First-principles data

Calculations on a Zn atom (bonded to 4 O; to 3 O without the defect; 3.47 Å from the defect) at an O vacancy holding one H (charge -1; as H on metal; the missing O was bonded to 1 In, 1 Ga and 2 Zn; nearest metals Zn at 1.9 Å, Zn at 2.1 Å, In at 2.7 Å, Ga at 2.7 Å and Zn at 3.1 Å) in amorphous-phase InGaZnO₄ with r2SCAN (remark: not checked against measurements; a learned potential made the glass; metals trap two of the electrons, and in HSE06 such forms are almost never as stable as charge +1; without the cell's charged background, about 0.2 eV higher per unit of positive charge; with the core hole its sign may differ) yield an initial-state contribution to the Zn 1s binding energy shift from the average over Zn atoms in the defect-free film of -0.59 eV and an initial-state Zn 1s core-level shift (CLS) from the same atom's binding energy in the pristine structure of -0.79 eV.